Computed values

TiU$_{2}$K$_{2}$S$_{6}$ in C2/m was studied in r2SCAN+rVV10, where its calculated whole band gap of the insulating spin equals 2.95 eV.